Q: What does PBEsol give for ordered Ga1.5Al4.5O8N (space group P1) (near pair)?
A: The net μ_spin per cell is 2 μB, the largest atomic spin magnetic moment is 0.634 μB and the pairwise interaction energy ΔE_int (positive = repulsive) is 0.345 eV.

Q: What does LDA give for Sb_S (site 3 of 4) in ZrSn3S8 (space group C2/m) (12.5% Sb substitution) (remark: doubtful)?
A: The net μ_spin per cell is 0.203 μB and the largest atomic spin magnetic moment is 0.030 μB.

Q: What does PBE give for Pb_Sc in ScPO4 (space group I-4) (substituted fraction x = 1/4)?
A: The net μ_spin per cell is 1 μB and the largest atomic spin magnetic moment is 0.120 μB.

Task: estimate the PBEsol result for Al substituting for Si in HfSiO4 (space group F-43m) (1 in 4).
Answer: net μ_spin per cell 1 μB and largest atomic spin magnetic moment 0.086 μB

Q: What does LDA give for V_Al^0 (site 2 of 3) in In2GaAl3N6 (space group Cm) (supercell of 36 atoms)?
A: The net μ_spin per cell is 3 μB and the largest atomic spin magnetic moment is 0.617 μB.

Task: estimate the rSCAN result for a neutral Ca vacancy in CaCN2 (space group C2/m) (under -0.5% of biaxial strain in the (0001) plane, 32-atom cell) (remark: doubtful: the moment doesn't fit the electron count, so bands are partly filled on this k-mesh).
Answer: net μ_spin per cell 1.869 μB and largest atomic spin magnetic moment 0.139 μB

Task: estimate the r²SCAN result for O substituting for F in ZnZrF6 (space group Fm-3m) (16.7% O).
Answer: net μ_spin per cell 1 μB and largest atomic spin magnetic moment 0.795 μB

Task: estimate the LDA result for Fe_Mo (site 3 of 4) in ordered MoS1.25Se0.75 (space group P3m1) (8.33% Fe substitution) (remark: doubtful).
Answer: net μ_spin per cell 2 μB and largest atomic spin magnetic moment 1.268 μB

Q: What does PBEsol give for B substituting for C in CsCNS (space group Pnma) (1 in 8)?
A: The net μ_spin per cell is 1 μB and the largest atomic spin magnetic moment is 0.352 μB.

Task: estimate the PBEsol result for V_N^0 (site 3 of 8) in ordered Si0.5Ge2.5N4 (space group Pm) (supercell of 28 atoms) (remark: doubtful).
Answer: net μ_spin per cell 0.374 μB and largest atomic spin magnetic moment 0.053 μB

Q: What does PBEsol give for Ga_Si (site 1 of 2) in GeSi2N4 (space group P2_1/m) (substituted fraction x = 1/8) (remark: doubtful: the moment doesn't fit the electron count, so bands are partly filled on this k-mesh)?
A: The net μ_spin per cell is 0.705 μB and the largest atomic spin magnetic moment is 0.148 μB.

Q: What does HSEsol give for V_O^0 (next to 1 Ti) in tetragonal BaTiO3 (space group P4mm) (supercell of 30 atoms) (remark: doubtful)?
A: The net μ_spin per cell is 2 μB.

Task: estimate the revTPSS result for a neutral N vacancy in a sheet of ZrNCl (24-atom cell) (remark: doubtful: the moment doesn't fit the electron count, so bands are partly filled on this k-mesh).
Answer: net μ_spin per cell 0.556 μB and largest atomic spin magnetic moment 0.061 μB

Q: What does PBEsol give for P_S (site 3 of 7) in ordered MgS0.875Se0.125 (space group P3m1) (4.76% P substitution)?
A: The net μ_spin per cell is 0.998 μB and the largest atomic spin magnetic moment is 0.286 μB.

Task: estimate the PBE result for Fe_Ga (next to 3 As and 1 P) in Ga6P3As2Sb (space group P3m1) (5.56% Fe substitution) (remark: doubtful: the moment doesn't fit the electron count, so bands are partly filled on this k-mesh).
Answer: net μ_spin per cell 4.113 μB and largest atomic spin magnetic moment 3.062 μB

Q: What does LDA give for V_Ca^0 in Sr2CaO3 (space group P-3m1) (-2.4% equibiaxial strain in (0001) ∥ cubic {111}, supercell size: 24 atoms)?
A: The net μ_spin per cell is 1.998 μB and the largest atomic spin magnetic moment is 0.255 μB.

Q: What does LDA give for Sn_Mn in MnZnS2 (space group P3m1) (substituted fraction x = 1/9) (remark: not the ground state)?
A: The net μ_spin per cell is 40 μB and the largest atomic spin magnetic moment is 4.447 μB.

Q: What does PBE+D3(BJ) give for Sb_S (site 1 of 3) in MoTiS3Te (space group P3m1) (16.7% Sb substitution)?
A: The net μ_spin per cell is 0.573 μB and the largest atomic spin magnetic moment is 0.215 μB.

Task: estimate the PBE result for V_N^0 (site 1 of 6) in La3Sc2InN6 (space group P3m1) (supercell of 36 atoms) (remark: doubtful: the moment doesn't fit the electron count, so bands are partly filled on this k-mesh).
Answer: net μ_spin per cell 0.875 μB and largest atomic spin magnetic moment 0.048 μB

Task: estimate the LDA result for O substituting for N (next to 3 Si) in Ge3Si3N8 (space group P-6) (1 in 16) (remark: doubtful).
Answer: net μ_spin per cell 0.002 μB and largest atomic spin magnetic moment 0.000 μB

Task: estimate the PBEsol+U result for Fe_Mn in rutile MnF2 (substituted fraction x = 1/8).
Answer: net μ_spin per cell 1 μB and largest atomic spin magnetic moment 4.673 μB

Q: What does mBJ give for Ga_Si (site 2 of 2) in ordered Mg0.5Zn0.5SiO3 (space group R3) (25% Ga substitution) (remark: doubtful)?
A: The net μ_spin per cell is 1 μB and the largest atomic spin magnetic moment is 0.218 μB.

Q: What does r²SCAN give for Ge_N in a sheet of BN (substituted fraction x = 1/16)?
A: The net μ_spin per cell is 1 μB and the largest atomic spin magnetic moment is 0.358 μB.

Task: estimate the PBE result for Ca_K in K2TiF6 (space group P-3m1) (substituted fraction x = 1/6).
Answer: net μ_spin per cell 1 μB and largest atomic spin magnetic moment 0.241 μB